| Crystal | Symmetry | System | Theory | Remark | Result |
|---|---|---|---|---|---|
| HfPd2Ag(110) | P4/mmm | 7.2 Å film | HSE | - | vacuum work function 4.37 eV |
| Y2CuAl3 | P3m1 | substitutional Zn on the Cu site (ZnCu), 1 in 4 | HSE | doubtful: it includes the strain energy of another functional's geometry | substitution energy E_sub -0.38 eV |